Simulation summary

formula	system	theory	remark	result
the reaction Ta(CH3)3Cl2* → Ta(CH3)3Cl* + Cl* on Si-terminated TaSi2(10-12) precovered with 6.5 CH3 per nm²	1.53 nm² cell	harmonic transition-state theory on r2SCAN+rVV10//rev-vdW-DF2	the same calculation in rev-vdW-DF2 missed its lab check on clean surfaces' barriers; the saddle has no imaginary mode on a rigid slab; the surface itself rearranges; the layer rearranges into a higher form than its reference, and a lower one may exist; may be too fast, as any rise to the separated fragments isn't counted	log₁₀ of the reaction probability per gas-surface collision at 300 °C, without blocking by the layer -22.0
CH₃CH(CH₃)OH* → CH₃CH(CH₃)O* + H* on Mo(110) precovered with 1.8 CH₂CHCHCH₂/nm²	lateral cell area: 1.12 nm²	harmonic transition-state theory on optB88-vdW//rev-vdW-DF2	the same calculation in rev-vdW-DF2 missed its lab check on clean surfaces' barriers; the layer has a lower arrangement that the search missed; any barrier to entering the layer is left out; may be too fast, as any rise to the separated fragments isn't counted	log₁₀ of the reaction probability per gas-surface collision at 300 °C, without blocking by the layer 0.0
reaction Si₃H₈* → SiH₃SiH₂* + SiH₃* on Si-terminated tetragonal WSi₂(112) precovered with 14.5 Si per nm²	lateral cell area: 1.24 nm²	harmonic transition-state theory on rev-vdW-DF2	this method missed its lab check on clean surfaces' barriers; the layer rearranges into a lower form than its reference; the search may have missed a lower arrangement of the layer	log₁₀ of the surface reaction probability per collision from the gas phase at 300 °C -6.3
RhCl₃* → RhCl₂* + Cl* on Rh(111) precovered with 5.0 C₂H₅/nm²	lateral cell area: 1.01 nm²	harmonic transition-state theory on optB88-vdW//rev-vdW-DF2	the same calculation in rev-vdW-DF2 missed its lab check on clean surfaces' barriers; no saddle, and the path may rise further; may be too fast, as any rise to the separated fragments isn't counted	log₁₀ of the reaction probability per gas-surface collision at 300 °C, without blocking by the layer 0.0
CH₃CH₂OH* → CH₃CHOH* + H* on acac-precovered Ru(0001) (2.5 acac/nm²)	1.59 nm² cell, acac: acetylacetonate	harmonic transition-state theory on r2SCAN+rVV10//rev-vdW-DF2	the same calculation in rev-vdW-DF2 missed its lab check on clean surfaces' barriers; any barrier to entering the layer is left out	log₁₀ of the reaction probability per gas-surface collision at 300 °C, without blocking by the layer -2.6
reaction Ti(N(CH3)2)2Cl2* → Ti(CH3NCH2)(N(CH3)2)Cl2* + H* on Si-terminated C54-TiSi2(111) precovered with 8.8 Cl per nm²	lateral cell area: 1.36 nm²	harmonic transition-state theory on r2SCAN+rVV10//rev-vdW-DF2	the same calculation in rev-vdW-DF2 missed its lab check on clean surfaces' barriers; the barrier may be too high, as the path starts above the reactants' lowest state; the surface itself rearranges; counts from the reactant's rearranged layer; the top may be too high, as its layer is in a higher form than the reactant's; the search may have missed a lower arrangement of the layer; may include a further rebuilding of the surface; may be too fast, as any rise to the separated fragments isn't counted	log₁₀ of the reaction probability per gas-surface collision at 300 °C, without blocking by the layer -14.7
the reaction SiHCl3* → SiCl3* + H* on Si-terminated NiSi2(111) precovered with 7.8 CO per nm²	1.15 nm² cell	harmonic transition-state theory on RPBE//rev-vdW-DF2	the layer has a lower arrangement that the search missed; counts from the reactant's rearranged layer; the top may be too high, as its layer is in a higher form than the reactant's; the layer is metastable; only an estimate, as no saddle converged; may be too fast, as any rise to the separated fragments isn't counted	log₁₀ of the reaction probability per gas-surface collision at 300 °C, without blocking by the layer -15.1
reaction Ir(MeCp)(chd)* → Ir(chd)* + (MeCp)* on Ir(211) precovered with 5.5 H per nm²	1.82 nm² cell, chd: 1,3-cyclohexadiene	harmonic transition-state theory on RPBE//rev-vdW-DF2	may be too fast, as any rise to the separated fragments isn't counted	log₁₀ of the reaction probability per gas-surface collision at 300 °C, without blocking by the layer -4.9
SiHCl₂–Cl bond-breaking step SiHCl₃* → SiHCl₂* + Cl* on Si-terminated NbSi₂(101̄2) with 3.9 CH₃O nm⁻² preadsorbed	lateral cell area: 1.53 nm²	harmonic transition-state theory on rev-vdW-DF2	this method missed its lab check on clean surfaces' barriers; the path may rise further; only an estimate, as no saddle converged; may be too fast, as any rise to the separated fragments isn't counted	log₁₀ of the reaction probability per gas-surface collision at 300 °C, without blocking by the layer -3.0
the reaction Al(CH3)2Cl* → Al(CH3)2* + Cl* on Al-terminated RuAl(100) precovered with 1.9 PF3 per nm²	1.07 nm² cell	harmonic transition-state theory on RPBE//rev-vdW-DF2	may be too fast, as any rise to the separated fragments isn't counted	log₁₀ of the reaction probability per gas-surface collision at 300 °C, without blocking by the layer -2.4
reaction Al(CH3CH(CH2)CH3)3* → Al(CH3CH(CH2)CH3)2* + CH3CH(CH2)CH3* on Al/Sc-terminated Al3Sc(111) precovered with 2.5 (Cp) per nm²	lateral cell area: 2.03 nm²	harmonic transition-state theory on RPBE//rev-vdW-DF2	the surface itself rearranges; any barrier to entering the layer is left out; may be too fast, as any rise to the separated fragments isn't counted	log₁₀ of the reaction probability per gas-surface collision at 300 °C, without blocking by the layer -28.7
elementary step SiH₂I₂* → SiHI₂* + H* over Ni/Si-terminated NiSi(111) with 7.8 Ni adatoms per nm²	lateral cell area: 1.16 nm²	harmonic transition-state theory on optB88-vdW//rev-vdW-DF2	the same calculation in rev-vdW-DF2 missed its lab check on clean surfaces' barriers; the path may rise further; only an estimate, as no saddle converged; further bonds break past the saddle	log₁₀ of the surface reaction probability per collision from the gas phase at 300 °C 0.0
the reaction Ta(CH3)3Cl2* → Ta(CH3)3Cl* + Cl* on Al-terminated Al3Ta(110) precovered with 7.2 Cl per nm²	1.4 nm² cell	harmonic transition-state theory on RPBE//rev-vdW-DF2	the layer has a lower arrangement that the search missed; the barrier may be far too high, as the path may not begin at the reactant's lowest pose; the surface itself rearranges; counts from the reactant's rearranged layer; may include a further rebuilding of the surface; only an estimate, as no saddle converged; may be too fast, as any rise to the separated fragments isn't counted	log₁₀ of the reaction probability per gas-surface collision at 300 °C, without blocking by the layer -18.2
the reaction MoH2Cp2* → MoHCp2* + H* on Si-terminated tetragonal MoSi2(112) precovered with 4.8 I per nm²	1.65 nm² cell	harmonic transition-state theory on RPBE//rev-vdW-DF2	the surface itself rearranges; the layer rearranges into a higher form than its reference, and a lower one may exist; any barrier to entering the layer is left out; may be too fast, as any rise to the separated fragments isn't counted	log₁₀ of the reaction probability per gas-surface collision at 300 °C, without blocking by the layer -28.2